First-principles data

Calculations on a Fm3̄m Ag(111)/P3̄m1 Mg₃Nb₆O₁₁(0001) stack with r2SCAN+rVV10 with HSE06 band edges (remark: this method failed a lab check: a barrier's change between two metals on one substrate) yield a ΦBn of 0.781 eV and a ΦBp of 0.401 eV.

Calculations on a P4/nmm SnO(001)/P4̄3m Cu₃TaS₄(100) junction with r2SCAN+rVV10 yield a shortest distance across the interface of 2.57 Å.

With r2SCAN+rVV10, we obtain for Fm-3m LaBi(100) on I-42d SiO2(001) a shortest distance across the interface of 2.22 Å.

Calculations on a Fm3̄m TbTe(100)/P4̄m2 AlGaAs₂(100) [zincblende (110)] junction with r2SCAN+rVV10 yield a shortest distance across the interface of 2.70 Å and an interface dipole potential of -1.45 eV.

Calculations on Os on CdSe(10-10) with r²SCAN yield an interface energy of 2.09 J/m^2.

With r²SCAN, we obtain for HfRhZn [Cmcm] a bulk elastic modulus of 166 GPa.

With r2SCAN+rVV10, we obtain for P4/nmm AgLaOS(102) on I-42d CuAlTe2(001) a work of interfacial separation of 0.280 J/m^2 and an interface dipole potential of -0.0319 eV.

With r2SCAN+rVV10 with HSE06 band edges, we obtain for P63/mmc BaAgSb(0001) on P63/mmc GaSe(0001) an Ev(BaAgSb) - Ev(GaSe) of 2.13 eV and an Ec(BaAgSb) - Ec(GaSe) of 0.688 eV.